Computed values

| Compound | Space group | System | Method | Result |
|---|---|---|---|---|
| orthorhombic Ru$_4$GeSi | Pmn2$_1$, No. 31 | - | DFT-r2SCAN | DOS near E$_F$ (about ±0.4 eV) 0.772 states/eV per atom |
| orthorhombic WHfO$_4$ | Pmmm, No. 47 | - | WC | DOS near E$_F$ (about ±0.4 eV) 0.494 states/eV per atom |
| hexagonal Ru$_3$LaB$_2$ | P6/mmm, No. 191 | - | DFT-r2SCAN | DOS near E$_F$ (about ±0.4 eV) 0.710 states/eV per atom; polycrystalline shear modulus in the Voigt-Reuss-Hill approximation 102.1 GPa; isotropic Young's modulus in the Voigt–Reuss–Hill (VRH) scheme 265.5 GPa; C$_{11}$ 368.0 GPa; C$_{12}$ 171.7 GPa; C$_{13}$ 138.6 GPa |
| trigonal MoNbS$_2$Se$_2$ | P3m1, No. 156 | ε$_{biaxial}$ = -0.8%, strain plane (0001) | DFT-PBE | DOS near E$_F$ (about ±0.4 eV) 0.389 states/eV per atom |
| trigonal WNb$_3$Hf$_2$N$_6$ | P3m1, No. 156 | neutral Nb-site vacancy (V$_{\mathrm{Nb}}$) (site 2 of 3), supercell of 48 atoms | r2SCAN+D3(BJ) | DOS near E$_F$ (about ±0.4 eV) 0.343 states/eV per atom |
| monoclinic Cd$_3$SeTe$_2$ | C2, No. 5 | neutral Se-site vacancy (V$_{\mathrm{Se}}$), supercell of 24 atoms | optB88-vdW | DOS near E$_F$ (about ±0.4 eV) 0.034 states/eV per atom |
| face-centered cubic Mg | - | - | DFT-r2SCAN | DOS near E$_F$ (about ±0.4 eV) 0.428 states/eV per atom |
| rhombohedral Ga$_4$C | R$\bar{3}$m, No. 166 | neutral interstitial Li atom (Li$_{\mathrm{i}}$), supercell of 30 atoms | DFT-PBE | DOS near E$_F$ (about ±0.4 eV) 0.241 states/eV per atom |
| Ti2FeCo | P4/mmm | - | DFT-PBEsol | DOS near E$_F$ (about ±0.4 eV) 0.779 states/eV per atom; electron spin polarization in an energy window around E$_F$ 24.14 %; maximum atom-resolved spin moment 0.650 μB; alloy formation enthalpy from the Pm$\bar{3}$m parent compounds TiFe and TiCo 4.203 meV/atom |
| monoclinic Ti$_8$Si$_7$Ge | P2/m, No. 10 | As-for-Si substitution (As$_{\mathrm{Si}}$) (site 5 of 5), 1-in-14 replacement | DFT-PBEsol | DOS near E$_F$ (about ±0.4 eV) 0.590 states/eV per atom |
| Ti2CN | I41/amd | P substituting for N, 1 in 8 | DFT-r2SCAN | DOS near E$_F$ (about ±0.4 eV) 0.298 states/eV per atom |
| rock-salt LaSb | Fm-3m | neutral Sb vacancy, 32-atom cell | r2SCAN+rVV10 | DOS near E$_F$ (about ±0.4 eV) 0.293 states/eV per atom |